According to one-shot HSE06 on r²SCAN+rVV10 orbitals and geometries, a free-standing α-Al₂O₃(01-12) slab (corundum, R-3c) with 8 cation layers (Miller indices referred to a 4.8 × 4.8 × 13.0 Å cell, NH substituted for O, 1 per 24 Å² surface cell on each side) (remark: this method missed its lab check; sensitive to the arrangement of H; the k-mesh can miss a band edge) has an ionisation energy from the bulk band edge (mean of both faces) of 7.76 eV.

At the r²SCAN level, an In atom (neighbours O at 2.00, 2.05 and 2.15 Å; nearest metal Zn at 3.01 Å; 1.62 Å from the defect) with the most spin in its sphere at an O vacancy (charge +1; the missing O was bonded to 1 In and 3 Zn; nearest metals In at 1.6 Å, Zn at 1.9 Å, Zn at 2.3 Å, Zn at 2.4 Å and Ga at 3.6 Å) in amorphous InGaZnO4 (cooled at 270 K/ps) (remark: not checked against measurements; a learned potential made the glass; this method's Ga and In couplings were 30 to 70% too small in two measured radicals; the isotropic part lacks core polarization; this form is never the stable one in HSE06) shows an isotropic part of the ¹¹⁵In hyperfine tensor of 2092 MHz, a principal hyperfine parameter Aii of ¹¹⁵In (smallest in magnitude) of 2008 MHz, a principal ¹¹⁵In hyperfine coupling constant of intermediate magnitude of 2010 MHz and a ¹¹⁵In hyperfine coupling tensor principal component (largest in magnitude) of 2257 MHz.

At the ωB97M-V/SMD//B3LYP-D4 with no outer waters level, the aqueous equilibrium [Sn(H2O)5]²⁺ + H3SiO4⁻ ⇌ [Sn(H3SiO4)(H2O)4]⁺ + H2O (ligand, in any protonation state: silicate) (remark: this method missed its lab check; the method's mean absolute error on like measurements is 8.1 log units) shows a log K for binding at 25 °C of 15.6 and a standard Gibbs free energy of reaction at 25 °C of -88.9 kJ mol⁻¹.

According to RPBE//rev-vdW-DF2, the reaction CH2C(OH)CHCO* → CH2C(O)CHCO* + H* on Rh(111) has an activation energy (Ea) relative to the adsorbed reactant state of 0.68 eV and a saddle-point energy with respect to the gaseous reactant of -0.64 eV.

At the GGA-PBEsol level, the band of the O-H stretch of weakly hydrogen-bonded OH bonded to Si (one mode per cell) at the reacting site after the step O-H* + SiH3(NiPr2) → O-SiH3* + HNiPr2 on (101) surface of α-cristobalite SiO₂ with 4.9 Q³ silanols/nm² (slab model with a cell area of 1.6 nm²) (remark: not checked against measurements; the product may have lower forms; rough, from few k-points) shows an integrated IR absorption intensity per cell, summed over both in-plane polarisations of 440 km/mol.

At the r²SCAN on r²SCAN+rVV10 geometries level, 180° domain wall on (010) in ferroelectric orthorhombic Pca2_1 HfO₂ with Y substituted for Hf at the wall (with the tetragonal pattern kept and the polar layers in register, at -1% biaxial strain across the polar axis, charge -1, defect at (0, 0, 0) of the non-polar parent's cell, one defect per 53 Å² of wall) (remark: not checked against measurements; uncorrected for its images' field, which can attract the wall) shows an absolute difference in defect energy between the two domains of 0.001 eV.

According to ωB97M-V//ωB97X-D3(BJ), the fragmentation of gaseous ZrOBr⁺ to ZrBr⁺ and a neutral O atom (remark: not checked against measurements) has a dissociation energy (T = 0 K) of 7.17 eV.

At the ωB97M-V/C-PCM//B3LYP-D4 level, the hydrolytic cleavage of the Si-Si bond of Si(SiH₃)₂(OH)-SiH₃ in liquid water (cluster model for Si) (extra explicit H2O: 4, medium: pure water, mechanism: associative) (remark: this method missed its lab check; in ωB97M-V/SMD it lies below a neighboring minimum, so is no barrier from that side) shows a G_rel of the 2nd TS (H transfer, 25 °C, reference: reactants at infinite separation) of 105.0 kJ mol⁻¹ and a ΔG‡ of TS4 measured from the separated reactants at 25 °C (step with 2 H transfers) of 102.2 kJ mol⁻¹.

At the r²SCAN+rVV10 with HSE06 band edges level, Si on the P site (Si(P)) in In₄AsP₃ in #215 (ordered alloy, under the most favorable growth conditions for the defect, Δμ_Si = 0 eV and Δμ_P = -0.7 eV relative to the elemental phases) (remark: not checked against measurements) shows a formation energy (charge -1, Fermi level at VBM) of 1.60 eV and a ΔHf (EF = E_VBM + Eg/2) of 1.03 eV.

At the transition-state theory on r²SCAN-D4//PBE0-D3(BJ) level, the gas-phase reaction Zr(NHiPr)(NMe2)3 → ZrH(NMe2)3 + HN=CMe2 (remark: not checked against measurements; the saddle lies below the separated products) shows a log10[k∞(200 °C)/s⁻¹] of -3.1, a log10[k∞(300 °C)/s⁻¹] of -0.3 and a log10[k∞(400 °C)/s⁻¹] of 1.7.

At the r²SCAN level, Ge-alloyed polar Pca2₁ ZrO₂ with Ge on 6.25% of cation sites ((111) growth plane, +2% biaxial strain, disorder represented by a single quasi-random Zr₃₀Ge₂O₆₄ supercell) (remark: not checked against measurements; the polar phase is strongly distorted) shows a cell length a of 5.366 Å, a cell parameter b of 5.087 Å and a lattice parameter c of 5.100 Å.

According to r²SCAN+rVV10, an N atom (in C11H24HfN3, which has no bond to the surface; bonded to 2 C and Hf; one of 2 alike) of reacted HfCp(NMe2)3 (turned into C11H24HfN3 (with H from the slab, with no bond to the surface)) on Ru(0001) fully covered with fcc-site H (adsorbed at a surface density of 0.99 × 10¹⁴ per cm²) (remark: other products may be lower) has a distance from N to its nearest bonded C neighbour of 1.45 Å, a longest N–C bond length of 1.46 Å, a d(N–Hf) of 1.99 Å and a height along the surface normal, measured from the adsorbate-free slab's topmost heavy atom of 4.1 Å.

According to LAK with a full core hole on r²SCAN geometries, an O atom (neighbours Ga at 1.82 Å (which has 5 O), Zn at 1.93 Å (4 O), In at 2.11 Å (5 O); 2.78 Å from the defect) at an O vacancy (charge +2; the missing O was bonded to 2 In and 1 Zn; nearest metals In at 2.6 Å, In at 2.6 Å, Zn at 2.9 Å, Ga at 3.1 Å and In at 3.5 Å) in amorphous In-Ga-Zn oxide (In:Ga:Zn = 3:1:1) (1 eV broadening, energy scale calibrated to ZnO's measured peak) (remark: such values missed their lab check; a learned potential made the glass; includes a lasting rearrangement of the glass) has an oxygen K-edge XAS onset (0.25 Mb cross-section threshold) of 531.39 eV, a normalized first moment of the O K-edge XAS spectrum over 528–548 eV of 538.79 eV, an O K-edge XANES peak energy (peak 1 of 3) of 534.2 eV, an O K-edge photoabsorption peak location (no. 2 of 3) of 537.0 eV and a position of the 3rd of 3 oxygen K-edge X-ray absorption peaks of 543.8 eV.

According to LAK on r²SCAN geometries, a Zn atom (bonded to 4 O at 1.89 to 1.98 Å) in amorphous In-Zn-O with In:Zn = 1:5 (no defects, quench #1) (remark: such values missed their lab check; a learned potential made the glass) has a ⁶⁷Zn quadrupole coupling C_Q (eQV_zz/h) of -13.2 MHz.

At the GGA-PBEsol level, non-polar orthorhombic (Pbcn) HfO2 (clamped to the polar phase's (001) plane at +1% biaxial strain, in its own lowest orientation) (remark: not checked against measurements) shows a shortest edge length of the pseudo-cubic unit cell of 5.068 Å, a bpc (apc ≤ bpc ≤ cpc) of 5.281 Å and a long-axis lattice parameter of the pseudocubic cell of 5.571 Å.

According to ωB97X-D3(BJ), the homogeneous gas reaction in which Rh(CH₂CHCH₂)(CO)₂ and Zn(C₂H₅)₂ swap ligands to yield Rh(C₂H₅)(CO)₂ and Zn(CH₂CHCH₂)(C₂H₅) has an entropy of reaction at 298 K and 1 bar of 13.8 J/(mol K) and a vibrational zero-point term in ΔrH of -4.5 kJ mol⁻¹.

At the ωB97X-D3(BJ) level, the transition state of the gas-phase abstraction Mo((CH3)3CN)2(N(CH3)2)2 + H → Mo(CH3C(CH2)(CH3)N)((CH3)3CN)(N(CH3)2)2 + H2 (doublet PES) shows an imaginary frequency magnitude of 1355 cm^-1, a Hirshfeld fragment charge (first reactant) of 0.04 e and a net spin population (α − β) on the first reactant moiety of 0.62.

At the RPBE//rev-vdW-DF2 level, CH3CH2CH2CH3 adsorbed on Si-terminated ZrSi2(021) (axes c < a < b) (remark: the same calculation in rev-vdW-DF2 missed its lab check) shows an adsorbate binding energy (negative = attractive) of 0.19 eV and a ΔEf [CH₄(g)/H₂(g) reference] of 2.58 eV.

At the transition-state theory on rev-vdW-DF2//r²SCAN+rVV10 level, the reaction N-H* + AlHMe2 → N-AlMe2* + H2 (AlHMe2 = hydridodimethylaluminium) on a-Si₃N₄ with an areal density of 4.3 per nm² for NH₂ and 4.3 per nm² for NH (A = 1.16 nm², P = 10 Pa) (remark: this method missed its lab check on sticking probabilities; a higher saddle may lie on the way; its edge-sharing tetrahedra may be unusually reactive; one patch of a glass that a learned potential made; the slab has a lower form) shows a log10 of the net turnover frequency in s⁻¹ at 150 °C, neglecting competing reactions of 4.5, a log10 of the net turnover frequency in s⁻¹ at 250 °C, neglecting competing reactions of 4.5, a log10 of the net turnover frequency in s⁻¹ at 350 °C, neglecting competing reactions of 4.4 and a log10 of the net turnover frequency in s⁻¹ at 450 °C, neglecting competing reactions of 4.4.

According to transition-state theory on r²SCAN+rVV10, the reaction SiHCl* → Si* + HCl(g) (elimination from an adsorbed fragment; the group's Cl leaves with one of its own H atoms) bridging neighbouring atoms of two dimers in one row (Si and Si) on 2×1-reconstructed Si(001), otherwise H-terminated (2.36 nm² simulation cell) (remark: not checked against measurements; the reference surface relaxed to a lower form) has a log10 of the rate coefficient for crossing the barrier, in s⁻¹, at 400 °C of -4.1, a log10 of the rate coefficient for crossing the barrier, in s⁻¹, at 600 °C of 0.0, a log10 of the rate coefficient for crossing the barrier, in s⁻¹, at 800 °C of 2.6 and a log10 of the rate coefficient for crossing the barrier, in s⁻¹, at 1000 °C of 4.4.

According to PBE0-D3(BJ)//ωB97X-D3(BJ), gaseous BMe(NMe2) (name: (dimethylamido)(methyl)boron) (remark: not checked against measurements; more diffuse functions might bind the anion more; the ion is at best metastable) has an EA_adiab of -0.25 eV and a VDE of the anion of -0.04 eV.

According to PBE0-D3(BJ)//ωB97X-D3(BJ), the gas-phase dissociative electron attachment e⁻ + La(OMe)3 → La(OMe)2 + OCH3⁻ (remark: not checked against measurements) has a 0 K thermochemical threshold energy of 3.01 eV.

According to harmonic transition-state theory on optB88-vdW//rev-vdW-DF2, SiBr₂CH₃* → CH₃* + SiBr₂* on Si-terminated TaSi₂(10-12) (remark: the same calculation in rev-vdW-DF2 missed its lab check on barriers) has a log10 kf(200 °C) in s⁻¹ of 2.7, a log10 kf(300 °C) in s⁻¹ of 4.4, a log10 kf(400 °C) in s⁻¹ of 5.6 and a log10 of the reverse rate constant in s⁻¹ at 300 °C, per site at unit coverages of 6.0.

At the RPBE level, the Si adatom on Si-terminated C54 TiSi2(111) (ideal cut, with a the shortest axis and c the longest) (remark: the same calculation in r2SCAN missed its lab check on pure metals' adatoms; another, rearranged cut of this plane is lower; the path runs obliquely to this direction) shows a migration barrier parallel to [-110] of 0.63 eV, an E_f + Em, diffusion ∥ [-110], stoichiometric, 300 °C of 0.88 eV, a migration energy in the [-110] direction referenced to the lowest metastable state on the path of 0.43 eV, a migration barrier perpendicular to [-110] of 0.63 eV, a sum of formation and migration energies for diffusion across [-110], stoichiometric composition at 300 °C of 0.88 eV and a migration energy barrier Em across [-110] with respect to the path's lowest metastable configuration of 0.43 eV.